Computed values

Y$_2$ScGaAlN$_5$ (space group Cm, no. 8); r2SCAN+rVV10 (remark: doubtful: it includes the strain energy of another functional's geometry); Y$_3$GaAlN$_5$–Sc$_3$GaAlN$_5$ mixing energy (Cm endmembers as reference) 23.87 meV/atom